Calculated properties

Task: estimate the PET-MAD-S 1.6 (machine-learned potential) result for AuSnSb (Pbca, #61).
Answer: average volume per atom 25.4 Å^3/atom